We ran HSE06 on La3Au3SbP2H3 [R3] (constrained to the La3Au3SbAs2H3 lattice) (remark: without LO-TO splitting) and found that its highest Γ-point phonon frequency is 1252 1/cm.
When RuCuGa2 [P4/mmm] is calculated with PET-OMAD-S (machine-learned potential) (remark: without LO-TO splitting), the highest Γ-point phonon frequency is 241 1/cm.
We ran HSE06 on YCu2Al3 [P6/mmm] (remark: without LO-TO splitting) and found that its highest Γ-point phonon frequency is 459 1/cm.
We ran HSE06+D3 on Sn3ZnO4 [Amm2] ((001)-plane biaxial strain: -1%) (remark: without LO-TO splitting) and found that its highest Γ-point phonon frequency is 549 1/cm.
When Co3Ni [Pm-3m] (1.5 GPa) is calculated with HISS (remark: without LO-TO splitting), the highest Γ-point phonon frequency is 299 1/cm.
We ran PBEsol+D3(BJ) on NaScOsH6 [F-43m] (remark: without LO-TO splitting) and found that its highest Γ-point phonon frequency is 2006 1/cm.
We ran PBEsol on ilmenite CdSnO3 (uniaxially strained by -0.75% along [11-20]) (remark: without LO-TO splitting) and found that its highest Γ-point phonon frequency is 598 1/cm.
We ran r²SCAN on ScInBiO2 [I4mm] (+2.4% equibiaxial strain in (001), other strain components zero) (remark: without LO-TO splitting) and found that its highest Γ-point phonon frequency is 521 1/cm.
When Ta3CN2 [Amm2] is calculated with PBEsol (remark: without LO-TO splitting), the highest Γ-point phonon frequency is 760 1/cm.
When Mg4AlSn [P4/mmm] is calculated with PBEsol (remark: without LO-TO splitting), the highest Γ-point phonon frequency is 272 1/cm.
When MgPb2I6 [C2/m] (uniaxially strained by +3% along [010]) is calculated with rVV10 (remark: without LO-TO splitting), the highest Γ-point phonon frequency is 206 1/cm.
When Cd3Zn3S2Se4 [P3m1] is calculated with PET-OMat-S (machine-learned potential) (remark: without LO-TO splitting), the highest Γ-point phonon frequency is 299 1/cm.
When N2S3O [Cc] (at 4 GPa) is calculated with HSE06+D3(BJ) (remark: without LO-TO splitting), the highest Γ-point phonon frequency is 1117 1/cm.
When MoFe2Al [Fm-3m] is calculated with PET-OMat-S (machine-learned potential) (remark: not the ground state; without LO-TO splitting), the highest Γ-point phonon frequency is 338 1/cm.
When TiMoRuPt [Pmmm] is calculated with PBEsol (remark: without LO-TO splitting), the highest Γ-point phonon frequency is 277 1/cm.
We ran HSE06 on PdAu7 [Fm-3m] (remark: without LO-TO splitting) and found that its highest Γ-point phonon frequency is 156 1/cm.